First-principles data

DFT (r2SCAN) predicts that epsilon-Cu3Sb (space group Pmmn, orthorhombic) has an average Bader volume of Cu of 12.4 Å3 and an average Bader volume of Sb of 21.1 Å3. r²SCAN+rVV10 gives Sr2YbS3 (space group P-3m1, trigonal) an E_form of -2.47 eV/atom. DFT (r2SCAN) predicts that Ti6C4Bi (space group Cmcm, orthorhombic) has an ε″ (interband, 3 eV) of 16 and an ε″ (interband, 5 eV) of 11. r²SCAN+rVV10 gives Rb2SnP2 (space group Ibam) an effective electron mass in the c direction of 0.49 m0, a m_e* along a of 2.4 m0 and an electron effective mass along b of 5.3 m0. hybrid DFT (HSE06) gives CsKSiOSe2 (space group P-1, triclinic) a theoretical minimum direct band gap of 4.02 eV and a theoretical SOC-corrected band gap of 3.66 eV. DFT (r2SCAN) predicts that Pd2HfGa (space group P63/mmc) has an unscreened free-carrier plasma energy ħω_p of 4.72 eV, a minimum unscreened plasma energy over polarizations of 3.38 eV, a lowest plasmon energy of 14.12 eV, a solar-weighted absorptance of an optically thick sample of 48 %, a VLT (10 nm film) of 45 % and a width of the hyperbolic frequency range of 0.00 eV. r²SCAN+rVV10 gives IrHCl4 (space group C2/c, monoclinic) a theoretical E_g of 2.25 eV. r²SCAN+rVV10 predicts that CaLaNi2 (space group R3m, rhombohedral) has a main component V_zz of the EFG tensor at Ca of -1.24 ×10²¹ V/m², an EFG asymmetry (Ca) of 0.00, a Ca quadrupolar coupling magnitude of 1.22 MHz, a highest nuclear quadrupole resonance frequency of calcium of 0.262 MHz, a main component V_zz of the EFG tensor at La of -4.89 ×10²¹ V/m² and an EFG asymmetry (La) of 0.00.